Calculations on (100) cleavage with Se replacing Cu atoms at the fracture plane in cubic Cu (space group Fm3̄m, No. 225) (1 Se per 4 primitive in-plane unit cells (planar density 3.92 × 10¹⁴ cm⁻²), electrically neutral cell, fracture plane between layers initially 1.79 Å apart) with DFT-r2SCAN yield a traction (at a rigid opening of 2.2 Å) of 3.46 GPa.
Calculations on cleavage fracture on (011̄2) planes in hexagonal WC (space group P6̄m2, No. 187) (WC-type, cleaved between atomic layers 0.41 Å apart to give C- and W-terminated surfaces) with DFT-r2SCAN (remark: r2SCAN probably overstates the clean faces' magnetism) yield a traction (at a rigid opening of 1.05 Å) of 57.2 GPa, a traction (at a rigid opening of 1.4 Å) of 33.5 GPa, a traction (at a rigid opening of 1.9 Å) of 14.8 GPa, a traction (at a rigid opening of 2.6 Å) of 5.58 GPa and a traction (at a rigid opening of 3.6 Å) of 1.42 GPa.
Calculations on cleavage on the (211) plane of ScN (space group Fm-3m) (cut between atomic planes 0.92 Å apart, with Sc and N outermost on both sides) with DFT-r2SCAN yield a traction (at a rigid opening of 0.15 Å) of 24.1 GPa, a traction (at a rigid opening of 0.3 Å) of 39.6 GPa, a traction (at a rigid opening of 0.45 Å) of 48.7 GPa, a traction (at a rigid opening of 0.6 Å) of 53.0 GPa, a traction (at a rigid opening of 0.71 Å) of 53.9 GPa and a traction (at a rigid opening of 0.8 Å) of 53.5 GPa.
Calculations on cleavage on the (10-11) plane of Zr (space group P63/mmc) (cut between atomic planes 2.06 Å apart) with DFT-r2SCAN (remark: r2SCAN probably overstates the clean faces' magnetism) yield a traction (at a rigid opening of 1.05 Å) of 15.1 GPa, a traction (at a rigid opening of 1.4 Å) of 13.7 GPa, a traction (at a rigid opening of 1.9 Å) of 10.6 GPa, a traction (at a rigid opening of 2.6 Å) of 6.30 GPa and a traction (at a rigid opening of 3.6 Å) of 2.24 GPa.
Calculations on cleavage fracture on (110) planes in cubic ZrN (space group Fm3̄m, No. 225) (cleavage across an interplanar gap of 1.62 Å, exposing Zr and N atoms on each side) with DFT-r2SCAN (remark: r2SCAN probably overstates the clean faces' magnetism) yield a traction (at a rigid opening of 1.4 Å) of 22.1 GPa, a traction (at a rigid opening of 1.9 Å) of 10.2 GPa, a traction (at a rigid opening of 2.6 Å) of 4.17 GPa and a traction (at a rigid opening of 3.6 Å) of 1.59 GPa.